- H/Si(110) (initially one H atop each surface Si) with 4.8 × 10¹⁴ cm⁻² of added HF, recoil ejection of F from the surface, momentum imparted along the outward normal to the topmost atom, F, held to the surface by 1 F-Si bond, 1.25 nm² surface cell at 0 K: r²SCAN pre-recoil F–Si bond distance between the kicked species and the surface 1.59 Å, atoms-in-molecules (AIM) charge on the kicked F before the impulse -0.83 e